DFT results

At the RPBE level, the (110) surface of Mg8NiRh12CuAs12 [Pm-3m] shows an energy of hydrogen adsorption with the revised Perdew–Burke–Ernzerhof (RPBE) functional of -0.69 eV, a RPBE adsorption energy of CH₃ of 0.38 eV and a RPBE adsorption energy difference ΔE_H − ΔE_CH₃ of -1.07 eV. At the r2SCAN level, Ta2CSe [P-3m1] shows a density of 11.60 g/cm³, a decomposition energy ΔE_d (compound minus competing phases) of 45 meV/atom, a cohesive energy per atom of 7.30 eV per atom and a DOS at the Fermi level of 0.16 per eV per atom. According to r2SCAN, HfCu₆Ga₆ [Immm] has a density of 9.04 g/cm³, a decomposition energy ΔE_d (compound minus competing phases) of -25 meV/atom, a cohesive energy per atom of 3.83 eV per atom and a DOS at the Fermi level of 0.21 per eV per atom. At the r²SCAN+rVV10 level, GdBi₁₆InAs₆Te₁₈ [P1] shows a shear elastic modulus of 16 GPa and a Young's modulus (Y) of 40 GPa. At the r²SCAN+U level, CaNdNiTaO₆ [P1̄] (remark: without LO-TO splitting) shows a highest Γ-point phonon frequency of 777 cm-1. According to RPBE, the (100) facet of OsSbTe [P2₁/c] has an energy of hydrogen adsorption with the revised Perdew–Burke–Ernzerhof (RPBE) functional of -0.28 eV. According to r²SCAN+rVV10, Pr₂CCl₂ [R3̄m] has an E_f of -1.66 eV per atom. According to r2SCAN, Zr₉Ta₃Pd₃₂Al₁₄ [R3m] has a magnetic moment of 0.00 μB/atom. According to r²SCAN+rVV10, AcSBr [Pnma] has an E_f of -2.52 eV per atom. At the r²SCAN+rVV10 level, K₂Li₄SrGe₂₄P₂₄ [P4/m] shows an average volume per atom of 22.4 Å3/atom. According to r²SCAN+U, CuMg8Ni15O24 [Cmm2] has an E_f of -1.82 eV per atom. According to HSEsol, In₃SbS₆ [P2₁/m] has a calculated bandgap of 2.25 eV.